DFT results

compound, case, theory, remark, result
a-SiO₂ with an OH site density of 4.1 sites/nm², "reaction C5H15N2Si* + H* → CH4 + C4H12N2Si* at a full inhibitor layer of tris(dimethylamino)(methyl)silane (bound by SiMe(NMe2)3 + H* → SiC5H15N2* + C2H7N; 1.4 per nm²), simulation cell cross-section 1.45 nm²", transition-state theory on rev-vdW-DF2//r2SCAN+rVV10, r2SCAN+rVV10 missed its lab check on layers' densities and losses; one patch of a glass that a learned potential made; the slab has a lower form, Arrhenius activation energy of desorption of the gaseous product (250 °C) 0.04 eV; log10 of the rate constant of desorption of the gaseous product in s⁻¹ (250 °C) 11.8
amorphous HfO2 with 6.7 OH per nm², "reaction O-H* + Hf(NEtMe)4 → O-Hf(NEtMe)3* + HNEtMe (Hf(NEtMe)4 = tetrakis(ethylmethylamido)hafnium) at a full inhibitor layer of (dimethylamino)trimethylsilane (bound by SiMe3(NMe2) + H* → SiC3H9* + C2H7N; 2.5 per nm²), 1.19 nm² cell, gas at 10 Pa", transition-state theory on r2SCAN+rVV10, "not checked against measurements; a surface atom is drawn up, over an unknown barrier; one patch of a glass that a learned potential made; other bonds change too; with estimated vibrations", Arrhenius activation energy of desorption of the gaseous product (250 °C) 0.96 eV; log10 of the prefactor of desorption of the gaseous product in s⁻¹ (250 °C) 16.5; log10 of the rate constant of desorption of the gaseous product in s⁻¹ (250 °C) 7.3
a-Al₂O₃ with an OH site density of 7.2 sites/nm², "reaction O-H* + Mo(MeCp)(CO)2(NO) → O-Mo(CO)2(NO)* + MeCpH (Mo(MeCp)(CO)2(NO) = dicarbonyl(methylcyclopentadienyl)(nitrosyl)molybdenum), 1.11 nm² periodic slab, gas held at 10 Pa", transition-state theory on rev-vdW-DF2//r2SCAN+rVV10, not checked against measurements; one patch of a glass that a learned potential made; the slab has a lower form; with estimated vibrations, Arrhenius activation energy of desorption of the gaseous product (250 °C) 0.67 eV; log10 of the rate constant of desorption of the gaseous product in s⁻¹ (250 °C) 11.2